[RPBE-D3//r2SCAN+rVV10] AlN(0001) with NH₂ on three of every four top Al atoms and NH₃ on the fourth, with adsorbed SiH₂I₂, coverage 1.00 per nm², intact (remark: not checked against measurements; the slab has an unscreened polarization field): adsorption energy, defined as E(adsorbate/surface) − E(surface) − E(free adsorbate) = -0.43 eV
[ωB97M-V/SMD//B3LYP-D4] second transition state of Si-O bond rupture in the wet etching of SiO₂ by aqueous H₂PO₄⁻ (cluster model Si(OH)F₂-OSiH₃), 3 further explicit waters, etchant at 1 mol/L, associative path; at this point: Si-O breaks and H transfer: Wiberg bond order between the central Si and the leaving O = 0.41, IAO net charge q(Si) of the central atom = 1.98 e, leaving-oxygen IAO charge = -0.91 e
[r²SCAN] amorphous InGaZnO4 (cooled at 270 K/ps), Ga atom (bonded to 4 O at 1.83 to 1.87 Å), defect-free, quenched sample 7 (remark: such values missed their lab check; a learned potential made the glass): ⁷¹Ga C_Q = -9.0 MHz, quadrupolar asymmetry = 0.79
[optB88-vdW//rev-vdW-DF2] AlH(ads) on NiAl(110) with Al/Ni termination (remark: the same calculation in rev-vdW-DF2 missed its lab check): ΔEf vs. Al(s) and H₂(g) = -0.50 eV
[PBE0-D4//rev-vdW-DF2] solid HfSn(OtBu)6, molecular crystal, space group P3, 3 formula units per primitive cell (remark: the same calculation in rev-vdW-DF2 missed its lab check on differences between like compounds): static-lattice sublimation energy = 114.9 kJ mol⁻¹, ΔH_sub(298 K) estimated as ΔE_static − 2RT = 109.9 kJ mol⁻¹, D4 dispersion contribution to the static sublimation energy = 138.5 kJ mol⁻¹
[PBE0-D3(BJ)//ωB97X-D3(BJ)] gas-phase EI fragmentation pathway InBr₃(CO) + e⁻ → [InBr₃]⁺ + CO + 2e⁻ (remark: not checked against measurements): thermochemical onset at 0 K = 10.33 eV
[GGA-PBEsol] substitutional Al on Ir sites at the IrAl(110)/TaN(0001) interface (WC-type TaN, Ta-terminated), one antisite atom per 1.14 nm², matched at 9:16 surface cells, rotated by 5.9°, TaN strained by -0.4% and -4.2% (remark: the same calculation in r2SCAN missed its lab check; an idealized interface, with no sites tried inside the TaN; the conductor would break within itself first): negative of the Rice–Wang embrittling potency for an antisite atom on the IrAl fracture surface = -1.15 eV
[RPBE on rescaled rev-vdW-DF2 geometries] Sb in place of one Si atom 2.6 Å below the Si-terminated MnP-type RhSi(011) surface, axes b < a < c (remark: the same calculation in rev-vdW-DF2 missed its lab check on pure metals): substitution energy E_sub with SbH₃ gas minus 3/2 H₂ as the Sb reservoir and solid Si as the Si reservoir = 0.33 eV, energy of segregation from the corresponding site 4.2 Å deep to this site (negative if favorable) = -0.06 eV